crystal; symmetry; case; theory; remark; result
4H-SiC; -; Si–F defect pair (Si_C–Fᵢ), 4H polytype, charge 0, spin 1/2, on the hexagonal site of C, about Cs symmetry, nucleus: Si with 3 C at 1.84 to 1.86 Å and 1 Si at 2.24 Å, 2.24 Å from the atom with the most spin; r2SCAN on HSE06 geometries; this charge is never the stable one; N↑ − N↓ in the atom's Voronoi cell 0.208 electrons
N on O's site in amorphous Ga-Zn oxide (Ga:Zn = 5:1); -; mean over sites; HSE06 (relaxed in HSE06); "a learned potential made the glass; not checked against measurements, and a related check on crystals missed"; correlation energy U including structural relaxation 0.02 eV
Mo(CH3C(O)CC(CH3)O)(acac) adsorbed on Mo(110) precovered with 11.4 O per nm²; -; 1.75 nm² cell, acac: acetylacetonate; rev-vdW-DF2; "the layer rearranges into a higher form than its reference, and a lower one may exist; an adsorbed state may be short-lived; the layer has a lower arrangement that the search missed"; "nearest-neighbor distance from adsorbate Mo to surface Mo 2.66 Å; closest C(ads)–Mo(surf) contact 2.12 Å; closest O(ads)–Mo(surf) contact 2.19 Å; maximum C-C bond length within the adsorbate 1.51 Å; longest Mo-O bond length in the adsorbate 2.24 Å; longest C-O bond length in the adsorbate 1.46 Å"
substitutional H at the Si site 2.6 Å below the Si-terminated (011) surface of MnP-type RhSi; -; cell edges b₀ < a₀ < c₀; rev-vdW-DF2; this method missed its lab check on pure metals; "E_f(H_Si) with μ_H = ½ E(H₂, g) and μ_Si from bulk Si 2.49 eV; seg. energy (ref. like site at depth 4.2 Å, negative favors this site) -0.09 eV"
hexagonal BN; -; B–N defect pair (BN–NB), at the measured lattice, charge -1, spin 1/2, about C1 symmetry, nucleus: B with 3 N at 1.46 to 1.49 Å, 4.88 Å from the atom with the most spin; DFT-HSE06; "this charge is never the stable one; in a test radical the isotropic part was over 25% off the all-electron value"; "isotropic hyperfine parameter a for ¹¹B 3.26 MHz; ¹¹B anisotropic hyperfine constant b (A∥ = a + 2b) 2.13 MHz"
wurtzite GaN; P63mc; Al on Ga's site next to interstitial Be, charge +2, Cs symmetry, local vibrational mode: the 3rd highest of 10 found about its light atoms; DFT-r2SCAN; further local modes may be missing; harmonic ¹⁴N → ¹⁵N isotope shift for an N atom 1.83 Å from the defect Al atom -10.1 1/cm
non-crystalline Ga-Zn oxide of metal composition Ga:Zn = 1:2; -; "O atom (bonded to 4 Zn; to 1 Ga and 3 Zn without the defect; 2.96 Å from the defect) at interstitial H (charge -1; as H on metal; nearest metals Ga at 1.5 Å, Ga at 2.6 Å, Zn at 2.9 Å, Zn at 3.0 Å and Ga at 3.1 Å)"; DFT-r2SCAN; "not checked against measurements; a learned potential made the glass; usually not the lowest form at this charge; includes a lasting rearrangement of the glass; without the cell's charged background, about 0.2 eV higher per unit of positive charge; with the core hole its sign may differ"; "initial-state O 1s core-level binding energy shift relative to the O average in the defect-free film -0.40 eV; initial-state O 1s core-level binding energy shift relative to the same atom in the defect-free structure -0.98 eV"
AsH₃⁺ + ZrF₄ + 2e⁻ fragmentation channel of gas-phase ZrF₄(AsH₃) under electron impact; -; -; CCSD(T)//ωB97X-D3(BJ); not checked against measurements; thermochemical threshold E_th(0 K) 9.98 eV
missing O atom with 2 F atoms added, near the boundary of amorphous HfO₂ on amorphous Al₂O₃; -; z = 0.1 Å into amorphous Al₂O₃, with z = 0 at interface 1; DFT-HSE06; "one site in one model; the defect moves or rebonds away from this site; a lower structure may be missing; includes a wider rearrangement of the stack; its depth differs with its charge; not checked against measurements"; "total detachment energy of 2 F to free atoms at unchanged charge state +2 5.92 eV; total binding energy with respect to 2 isolated F atoms (positive = stable), Fermi level at the a-HfO₂ valence band edge 5.92 eV; total detachment energy of 2 F to free atoms, Fermi level at midgap of amorphous HfO₂ 8.78 eV"
non-crystalline In-Ga oxide of metal composition In:Ga = 3:1; -; "O atom (bonded to 2 In and 1 Ga; 3.47 Å from the defect) at an O vacancy holding one H (charge -1; as H on metal; the missing O was bonded to 4 In; nearest metals In at 1.7 Å, In at 2.3 Å, In at 2.4 Å, In at 2.7 Å and In at 3.2 Å)"; DFT-r2SCAN; "such values missed their lab check; a learned potential made the glass; it may ionize in a larger cell; metals trap two of the electrons, and in HSE06 such forms are almost never as stable as charge +1"; "¹⁷O C_Q 5.24 MHz; EFG tensor asymmetry 0.11"
aminated m-HfO₂(001) surface with bridging NH₂ and bridging OH coverages of 3.8 and 3.8 nm⁻², respectively; -; "surface N atom (bonded to 2 H and Hf, and to F of the adsorbate; 1.1 Å above the adsorbate-free surface's top heavy atom) beside reacted F2 (split into F (on N) and F (on Hf)), adsorbed at a surface density of 0.95 × 10¹⁴ per cm²"; r2SCAN ΔSCF on r2SCAN+rVV10 geometries; "its lab check passed, but had no case like this; the surface is metastable, as it has a lower form; other products may be lower; less sure, as electrons probably drifted into a level that the hole pulls down"; N 1s binding energy (referenced to the vacuum level of the adsorbate-free surface, calibrated to one measured line) 406.88 eV
orthorhombic Ni₂Si; Pnma; Re-for-Ni substitution (ReNi), most favorable crystallographically distinct site; DFT-r2SCAN; -; "net Bader charge of rhenium -0.39 e; atomic magnetic moment of rhenium 0 μB; relaxation volume ΔV_rel 6.0 Å3; closest Re-Si contact 2.41 Å; closest Re-Ni contact 2.61 Å"
Zr₂Al₂O₇ in the amorphous state; -; one H2 molecule; r2SCAN on r2SCAN+rVV10 geometries; "not checked against measurements; a learned potential made the glass; for the intact gas, which may also react with the glass"; E_sol (most stable site, vs. free gas, < 0 if bound, median of 5 cells) 0.25 eV
amorphous InGaZnO4 of low density (5.53 g/cm³); -; "Zn atom (bonded to 4 O; 3.58 Å from the defect) at two interstitial H from a split H2 (charge 0; as one H on metal and a hydroxyl; the metals nearest to either H are Zn at 1.7 Å, Zn at 1.7 Å, Zn at 2.3 Å, Ga at 2.4 Å and Ga at 2.6 Å)"; HSE06 on r2SCAN geometries; "such values missed their lab check; a learned potential made the glass"; ⁶⁷Zn NMR quadrupolar coupling parameter C_Q -29.1 MHz
bare (11̄02) surface of α-Al₂O₃; -; C atom (bonded to 2 H, C and S) of intact adsorbed EtSH, adsorbed at a surface density of 0.82 × 10¹⁴ per cm²; PBEsol ΔSCF on r2SCAN+rVV10 geometries; "not checked against measurements; at best metastable, as a reacted form is lower"; ΔBE(C 1s) relative to C bonded to 2 H, C and S in gaseous C2H5SH -0.25 eV
substrate-free Hf₀.₅Zr₀.₅O₂ film 6 cation layers thick, cut parallel to the (001) plane of the antipolar Pbca crystal; -; Miller indices referred to a 10.0 × 5.2 × 5.1 Å cell, alternating Hf and Zr planes, 2 HF adsorbed per 53 Å² cell on each surface; r2SCAN on r2SCAN+rVV10 geometries; "not checked against measurements; the bare film is only metastable"; [E(slab + n HF) − E(bare slab) − n E(HF)]/n -2.868 eV
interstitially incorporated Pd in amorphous TaC; -; atom relaxed after insertion at the largest voids, unweighted mean over sites; RPBE on r2SCAN geometries; "not checked against measurements; a learned potential made the glass; the glass settled further at some sites"; formation energy in the Pd-rich limit (bulk Pd reference) -0.36 eV
an O vacancy near the interface of amorphous HfO2 on amorphous In2O3; -; 1.0 Å into the amorphous HfO2 from interface 1, at a site bonded to 3 Hf + 1 In; HISS; "one site in one model; one charge is only metastable; not converged with the cell's size; a lower structure may be missing; the same calculation in HSE06 missed its lab check"; "+2/+1 CTL referenced to the VBM of amorphous In₂O₃ 3.68 eV; +2/0 CTL referenced to the VBM of amorphous In₂O₃ 3.60 eV"
amorphous 1:1:2 indium-gallium-zinc oxide; -; "Ga atom (with a share of the trapped electrons; neighbours O at 1.94, 1.98 and 2.00 Å; nearest metal Zn at 2.49 Å; 4.29 Å from the defect) at interstitial H (charge -1; as a hydroxyl; nearest metals Zn at 2.4 Å, Zn at 2.5 Å, Zn at 2.6 Å, Zn at 2.7 Å and In at 2.8 Å)"; DFT-r2SCAN; "such values missed their lab check; a learned potential made the glass; it may ionize in a larger cell; metals trap two of the electrons, and in HSE06 such forms are almost never as stable as charge +1"; "NQCC C_Q for Ga-71 -23.4 MHz; EFG tensor asymmetry 0.07"
amorphous In-Zn oxide (In:Zn = 1:2); -; In atom (bonded to 4 O at 2.01 to 2.08 Å), defect-free, quenched sample 5; r2SCAN with semicore states; "such values missed their lab check, which had only other elements; a learned potential made the glass"; ¹¹⁵In NMR quadrupolar coupling parameter C_Q 170 MHz
Al(CH3CH(CH2)CH3)2(acac) adsorbed on Al-terminated NiAl(100); -; acac: acetylacetonate; RPBE//rev-vdW-DF2; the same calculation in rev-vdW-DF2 missed its lab check; "adsorption energy, with more negative values meaning stronger binding -1.01 eV; formation energy relative to Al(s), CH₄(g), H₂O(g) and H₂(g) 9.91 eV"
β-Si3N4(0001) with 6.0 Si-H and 6.0 NH per nm²; -; "Cl atom (bonded to Hf; one of 4 alike) of intact adsorbed HfCl4, adsorbed at a surface density of 0.67 × 10¹⁴ per cm²"; HSE06 ΔSCF on r2SCAN+rVV10 geometries; not checked against measurements; Cl 2p3/2 XPS chemical shift referenced to the Cl atom bonded to Hf in the free HfCl₄ molecule -1.77 eV
extra O atom at an interstitial site near the amorphous ZrO₂/amorphous SiO₂ interface; -; d = 0.4 Å into a-ZrO₂ (interface 1), coordination 1 O + 1 Zr for charge +2 and 1 Si + 1 Zr for charge -2; DFT-HSE06; one site in one model; "net magnetic moment (spin only) in charge state -1 1 μB; shortest bond length of the O atom, to Si, charge state -1 1.583 Å; IAO atomic charge of O for the defect in charge state -1 -0.87 e; maximum Hirshfeld spin moment on a single atom (O), charge state -1 0.59 μB"
the reaction (CH3)3CNH2* → (CH3)3CNH* + H* on Hf/N-terminated HfN(100); -; -; r2SCAN+rVV10//rev-vdW-DF2; not checked against measurements; ΔE of reaction with adsorbates at infinite separation -0.73 eV